[r2SCAN molecular dynamics] initially bare Al(110), then modified (added O: 2.2 per nm²), recoil ejection of AlO from the surface, kick along the outward normal to the group AlO as a whole with ligands that it shared with its neighbours, which has 6 Al-Al, 1 Al-O and 2 O-Al bonds to the surface and whose Al lies 1.29 Å below the highest atom, 0.90 nm² cell at 0 K, one trajectory after a recoil of 8.59 eV, the departing fragment being the kicked atoms with any ligands that hung on them, less any that have broken away: force opposing the fragment's departure at 108.7 fs = -3.02 eV/Å, force opposing the fragment's departure at 147.5 fs = 0.29 eV/Å, force opposing the fragment's departure at 150.5 fs = 0.27 eV/Å, force opposing the fragment's departure at 153.5 fs = 0.22 eV/Å, force opposing the fragment's departure at 156.5 fs = 0.20 eV/Å
[DD-PBE0 on HSE06 geometries] monoclinic zirconium dioxide, Co on the Zr site, charge -2, spin 3/2, about C1 symmetry, nucleus: O with 3 Zr at 2.11 to 2.21 Å and 1 Co at 2.23 Å, 2.23 Å from the atom with the most spin: ¹⁷O A_iso = -9.47 MHz, ¹⁷O anisotropic hfi parameter (A∥ − a)/2 = -2.02 MHz, e²qQ/h for ¹⁷O = -0.72 MHz, Voronoi spin population of the atom = 0.025 electrons